Task: estimate the PBEsol result for the band of the Si-O stretch of OH bonded to Si (mixed with the bend of OH bonded to Si; the lower in wavenumber of 2 such; 2 modes per cell) at the reacting site after the step O-H* + SiMe3(OEt) → O-SiMe2(OEt)* + CH4 on α-cristobalite SiO2(101) with 4.9 single silanols per nm² (1.6 nm² cell) (remark: not checked against measurements; the product may have lower forms; rough, from few k-points).
Answer: infrared intensity (per cell, summed over both in-plane directions) 200 km/mol